Calculated properties

Compound & Symmetry & Functional & Formation energy per atom [eV/atom] & experiment \\
\hline
PrRh3Ge7 & R-3c, no. 167 & r2SCAN & -0.52 & - \\
YBi2O4I & P4/mmm & r²SCAN+rVV10 & -2.15 & - \\
BaRhGe3 & I4mm, no. 107 & r2SCAN & -0.59 & - \\
UCoGe3 & I4mm, no. 107 & r2SCAN & -0.32 & - \\
Ac2BiI2 & P-3m1 & vdW-DF-cx & -1.27 & - \\
Ru4AlSi3 & I4/mmm, no. 139 & r2SCAN & -0.73 & - \\
MgSeO3 & R-3, no. 148 & r²SCAN+rVV10 & -1.81 & MgSeO3 (phase not stated): formation enthalpy -900.34 kJ/mol, or -1.8663 eV/atom (298.15 K, solution calorimetry) \\
CoTiTe & F-43m, no. 216 & r²SCAN+rVV10 & -0.38 & - \\